* MnPdTe2 (R3m): r2SCAN+rVV10 Re εr at 633 nm wavelength 0.31, imaginary part of the relative permittivity at 633 nm 8.2
* tetragonal YbGa4Ge2 (I4cm, tetragonal): r2SCAN Re εr at 633 nm wavelength -1.8, imaginary part of the relative permittivity at 633 nm 31
* tetragonal Sc4Pt5Cu (P4/mmm, tetragonal): r2SCAN Re εr at 633 nm wavelength -2.3, imaginary part of the relative permittivity at 633 nm 11
* trigonal Pt2SnTe3 (P-3m1, trigonal): r2SCAN+rVV10 Re εr at 633 nm wavelength -2.5, imaginary part of the relative permittivity at 633 nm 23